{"compound": "VNbC2", "space_group": "P-6m2", "method": "DFT-LDA", "V/N [Å3/atom]": 12}
{"compound": "CdI2-type SiS2", "space_group": "P-3m1", "system": "uniaxial [11-20] strain of -0.5%", "method": "PET-OMat-S+D3(BJ) (machine-learned potential)", "lowest zone-center optical phonon frequency (negative if imaginary) [cm⁻¹]": 229.7}
{"compound": "InGa2N2As", "space_group": "P3m1", "system": "+1.2% biaxial strain in the (10-10) plane", "method": "r2SCAN meta-GGA", "V/N [Å3/atom]": 16}
{"compound": "Cs4TlI5", "space_group": "I4", "method": "r²SCAN+SOC", "V/N [Å3/atom]": 56}
{"compound": "Sc3Ni2Zn", "space_group": "P4/mmm", "method": "SevenNet-l3i5 (machine-learned potential)", "lowest zone-center optical phonon frequency (negative if imaginary) [cm⁻¹]": 69.11}
{"compound": "Au2CdSnS4", "space_group": "I-42m", "method": "DFT (PBEsol)", "V/N [Å3/atom]": 24}
{"compound": "Heusler TaNi2Al", "system": "ε_biax = +1% in the (001) plane", "method": "r2SCAN meta-GGA", "volumetric mass density [g/cm^3]": 10.28, "mean NN distance [Å]": 2.575, "smallest first-neighbour distance of aluminum [Å]": 2.575, "longest Al–X distance (X = first-shell neighbor) [Å]": 2.575, "out-of-plane strain normal to (001) [%]": -1.411}
{"compound": "B2 ZrRu", "space_group": "Pm-3m", "method": "DFT (PBEsol)", "bulk elastic modulus [GPa]": 199}
{"compound": "Ba2As", "space_group": "I4/mmm", "method": "r2SCAN meta-GGA", "DOS within ~0.2 eV of EF [states/eV per atom]": 0.541}
{"compound": "ZnV2N4", "space_group": "Fd-3m", "method": "r²SCAN+D3(BJ)-ATM", "calculated electronic band gap [eV]": 0.0}
{"compound": "MgNbPt2", "space_group": "P4/mmm", "method": "DFT-LDA", "DOS within ~0.2 eV of EF [states/eV per atom]": 0.376, "Fermi-surface average of vF [10⁵ m/s]": 6.129}
{"compound": "W4GaGe", "space_group": "P4/mmm", "method": "r2SCAN meta-GGA", "volumetric mass density [g/cm^3]": 15.79, "mean NN distance [Å]": 2.706, "length of lattice vector a [Å]": 3.264, "unit cell dimension c [Å]": 8.668, "average of the 14 shortest interatomic distances from the W site [Å]": 2.899}